Simulation summary

orthorhombic Al$_{3}$Nb$_{2}$Sc [Cmmm, orthorhombic], (131) facet | r2SCAN | work function 4.34 eV
Zr5AgIn3 [P63/mcm], (11-22) surface | r2SCAN | work function 4.00 eV
orthorhombic ZnY [Cmcm, orthorhombic], (111) facet | r2SCAN | work function 3.48 eV
Sr2PtBON [P4/nmm], (001) surface | r2SCAN+rVV10 | work function 1.35 eV
orthorhombic W$_{2}$ZrB$_{3}$ [Cmcm, orthorhombic], (041) facet | r2SCAN | work function 4.03 eV
orthorhombic PtPd$_{2}$Sr$_{2}$ [Immm, orthorhombic], (001) facet | r2SCAN | work function 1.99 eV
tetragonal AlGaMo [I4$_{1}$/amd, tetragonal], (112) facet | r2SCAN | work function 4.48 eV
β-brass (CuZn) [Pm-3m], (111) surface | r2SCAN | work function 4.49 eV
tetragonal Tc$_{4}$NbTi$_{3}$ [I4/mmm, tetragonal], (104) facet | r2SCAN | work function 3.95 eV
trigonal Ag$_{2}$CuPt$_{3}$ [P-3m1, trigonal], (01-12) facet | r2SCAN+rVV10 | work function 5.11 eV
trigonal Zr$_{2}$KO$_{2}$N [P-3m1, trigonal], (0001) facet | PBEsol | work function 2.57 eV
Y3As2O [P4/nmm], (210) surface | r2SCAN | work function 3.18 eV
orthorhombic Hf$_{3}$Sc$_{2}$B$_{2}$C$_{4}$ [Cmcm, orthorhombic], (111) facet | r2SCAN | work function 3.57 eV
rhombohedral Ta$_{2}$CaNaN$_{4}$ [R-3m, rhombohedral], (0001) facet | PBEsol | work function 2.59 eV
CrMnSi2 [P21], (102) surface | r2SCAN+rVV10 | work function 4.53 eV
Ti5Ga2 [P21/m], (10-1) surface | PBEsol | work function 3.95 eV
hexagonal AgCuNb [P-6m2, hexagonal], (11-20) facet | r2SCAN | work function 4.76 eV
tetragonal Os$_{4}$TaZrSc$_{2}$ [P4/mmm, tetragonal], (112) facet | r2SCAN | work function 4.37 eV
trigonal Re$_{3}$Nb$_{2}$Ta [P-3m1, trigonal], (10-10) facet | r2SCAN | work function 3.99 eV
orthorhombic PtMnSi [Pnma, orthorhombic], (112) facet | r2SCAN | work function 4.68 eV
tetragonal NbZr$_{2}$Te$_{2}$ [I4/mmm, tetragonal], (001) facet | r2SCAN+rVV10 | work function 4.10 eV
tetragonal La$_{2}$SrSb$_{2}$Se$_{3}$ [P4/nmm, tetragonal], (001) facet | r2SCAN+rVV10 | work function 2.94 eV
tetragonal CuPt$_{8}$ [I4/mmm, tetragonal], (100) facet | r2SCAN | work function 5.31 eV
orthorhombic Pt$_{2}$NiHf$_{3}$ [Cmcm, orthorhombic], (101) facet, no spin | r2SCAN | work function 4.10 eV
orthorhombic CoHfSi [Pnma, orthorhombic], (201) facet | r2SCAN | work function 4.01 eV
BaAu3Ga4 [P4/mmm], (112) surface | r2SCAN | work function 3.78 eV
orthorhombic GaV$_{5}$C$_{2}$ [Immm, orthorhombic], (121) facet | r2SCAN | work function 4.20 eV
tetragonal Ni$_{4}$Co$_{2}$Ac$_{3}$B$_{6}$C$_{3}$ [I4/mmm, tetragonal], (116) facet, no spin | PBEsol | work function 3.34 eV
tetragonal Hf$_{5}$As$_{4}$ [I4/m, tetragonal], (120) facet | r2SCAN | work function 3.87 eV
CsAlSb4 [Pnma], (101) surface | r2SCAN | work function 3.58 eV
orthorhombic Au$_{2}$PdBa$_{2}$ [Cmcm, orthorhombic], (010) facet | r2SCAN | work function 1.91 eV
monoclinic Ti$_{27}$S$_{52}$ [C2, monoclinic], (001) facet | r2SCAN+rVV10 | work function 5.71 eV